DFT results

According to r2SCAN, tetragonal MgMnPF (112) (#129) (remark: perhaps lowered by a distortion) has a γ_surf of 0.8 J m⁻².

At the Boltzmann equation in the hybrid HSE06 level, orthorhombic MgCd2O3 (#36) (temperature: 300) shows a HSE06-BTE ⟨κl⟩ at room temperature of 11.04 W/(m·K), a LTC in the most thermally resistive direction at room temperature from the phonon Boltzmann equation at the HSE06 level of 9.05 W/(m·K), a HSE06 Boltzmann-transport lattice thermal conductivity anisotropy (highest/lowest direction) at room temperature of 1.46, a mean relative phonon linewidth at room temperature (BTE, HSE06) of 1.21 % and a coherence (tunnelling) conductivity normalised to total κL at room temperature (HSE06 + BTE) of 1.44 %.

At the r2SCAN level, orthorhombic Sc2Au (#62) shows a bulk modulus K of 91 GPa.

At the r2SCAN level, MgAg5 (Cmmm) shows a magnetic moment per atom of 0.0 μB per atom.

At the r²SCAN+D4 level, monoclinic GeP (C2/m) shows a formation energy per atom of 0.0 eV/atom. Measurements on it find a formation enthalpy of -21 kJ/mol, or -0.109 eV/atom (298.15 K).

At the r2SCAN level, orthorhombic Zr2CuGeSi3 (#63) shows a modulus of rigidity (G) of 95 GPa and a modulus of elasticity in tension of 229 GPa.

At the r2SCAN level, MgIrIn5 (P4/mmm) shows a formation energy per atom of -0.1 eV/atom.

At the r2SCAN level, triclinic CaSnGeO5 (#2) (temperature: 300) shows a κL along c at room temperature (r2SCAN-BTE) of 2.88 W/(m·K).

According to HSE06, monoclinic AgMg2InS4 (#8) has a BTE-calculated a-axis lattice thermal conductivity κL at room temperature at the HSE06 level of 1.73 W/(m·K), a κL along b at room temperature (BTE, HSE06) of 3.28 W/(m·K), a component of the lattice thermal conductivity tensor along c at room temperature (DFT-HSE06, BTE) of 2.26 W/(m·K), a thermal-conductivity-weighted median phonon mean free path at room temperature from HSE06 BTE calculations of 10.0 nm, an isotopically pure mean κL at room temperature (HSE06, BTE) of 2.41 W/(m·K) and a Γ_4ph/Γ_total of heat-carrying modes (300 K, BTE, HSE06) of 24.3 %.

At the r2SCAN level, monoclinic Ag2CdSiSe2S2 (#7) shows a mean atomic volume of 24 A^3/atom.

According to r2SCAN, hexagonal Y2Re3Ru (#194) has a magnetic moment per atom of 0.0 μB per atom.

At the r2SCAN level, Ca3Al2O6 (R-3) shows a formation energy per atom of -3.2 eV/atom. Experiment gives Ca3Al2O6 (Pa-3) a formation enthalpy of -3561 kJ/mol (298 K).